Calculated properties

Crystal, Space group, System, Functional, Remark, Result
isolated Mo adatom at the B-type step (triangular microfacet) on Zr(0001), -, -, RPBE, "the same calculation in r2SCAN+rVV10 missed its lab check on barriers; the adatom is metastable, as it's lower once it enters or rearranges the surface; it may sink or react before it hops; the program warned about an electronic state; the slab's magnetism may be an artefact", "upper-terrace diffusion barrier (hopping) 0.195 eV; ledge diffusion barrier, hopping at the foot of the step 0.223 eV"
surface obtained by adding 5.3 Cl atoms per nm² to bare Ru(0001), -, "recoil ejection of RuCl from the surface, kick along the outward normal to the group fragment of 1 Ru and 1 Cl as a whole with ligands that it shared with its neighbours, which has 9 Ru-Ru and 2 Cl-Ru bonds to the surface and whose Ru lies 1.96 Å below the highest atom, 0.76 nm² cell at 0 K, one trajectory after a recoil of 9.321 eV", r2SCAN molecular dynamics, -, force pulling the fragment of 1 Ru and 1 Cl back (at 153.76 fs) 1.20 eV/Å; force pulling the fragment of 1 Ru and 1 Cl back (at 198.42 fs) 0.70 eV/Å; force pulling the fragment of 1 Ru and 1 Cl back (at 256.47 fs) 0.30 eV/Å
monoclinic HfO2, P21/c, "Sn on Hf's site next to interstitial Cu, charge +2, spin 1/2, about C1 symmetry, nucleus: Hf with 7 O at 2.04 to 2.23 Å and 1 Cu at 2.56 Å, 2.56 Å from the atom with the most spin", DD-PBE0 on HSE06 geometries, -, N↑ − N↓ in the atom's Voronoi cell -0.005 electrons
MoS2, -, "recoiling Mo atom, 2H stacking, CN = 6 (S), 150-atom cell, 0 K, cell parameters from r2SCAN+rVV10, launched in the [-1 0.5 0.5 0.29] direction, 24° off the nearest bond, miss distance 1.0 Å from the S atom 2.2 Å in front, one MD trajectory, 20.6 eV PKA", r2SCAN molecular dynamics, -, time to peak potential energy 89.4 fs; PKA displacement magnitude Δr at maximum E_pot 2.59 Å; Mo–Mo distance of closest approach in the simulation cell 2.27 Å; d_min(Mo–S) reached in the cell 1.80 Å; S–S distance of closest approach in the simulation cell 2.08 Å
surface reaction Si2H6(ads) → 2 SiH3(ads) on Si-terminated TaSi2(10-12) with 7.9 CH3O per nm² coadsorbed, -, slab area 1.53 × 10⁻¹⁴ cm² per cell, harmonic transition-state theory on rev-vdW-DF2, "this method missed its lab check on clean surfaces' barriers; the surface itself rearranges; the layer rearranges into a lower form than its reference; an adsorbed state may be short-lived; it may split as it lands; the layer has a lower arrangement that the search missed; counts from the reactant's rearranged layer; the top may be too high, as its layer is in a higher form than the reactant's; the search may have missed a lower arrangement of the layer; may include a further rebuilding of the surface", lg(k_fwd/s⁻¹) at 200 °C -10.4; lg(k_fwd/s⁻¹) at 300 °C -6.9; lg(k_fwd/s⁻¹) at 400 °C -4.5
As at the bcc Mo Σ3(110) twist grain boundary, -, "solute at its minimum-energy site, area per solute 0.84 nm²", r2SCAN, -, nearest Mo neighbour distance from the As solute 2.67 Å; As solute charge from Bader analysis -0.86 e; Voronoi cell volume of the As solute 15.8 Å3
CuAu-type As2GaIn, -, "Rh_Ga center, overall spin moment 1 μB when the defect charge is +1, 2 μB when it is 0", r2SCAN + one-dimensional multiphonon theory with HSE06 coupling, "the spin is unsure; from an extrapolated curve; such values missed their lab check badly, and real capture can be far faster", "hole trapping cross-section at 300 K, direct multiphonon mechanism, trap charge 0 before capture 2.8e-14 cm²"
isolated Nb adatom at the B-type step (triangular microfacet) on Rh(111), -, -, RPBE, "the same calculation in r2SCAN+rVV10 missed its lab check on barriers; the adatom is metastable, as it's lower once it enters or rearranges the surface", "upper-terrace diffusion barrier (hopping) 0.358 eV; ledge diffusion barrier, hopping at the foot of the step 0.352 eV; E_hop for descent over the step (from the upper edge) 0.625 eV; EES (hopping), descent saddle relative to terrace saddle 0.824 eV; Ea for step descent by exchange (initial state at the upper step edge) 0.027 eV; ESB for descent by exchange (descent transition state relative to terrace transition state) 0.226 eV"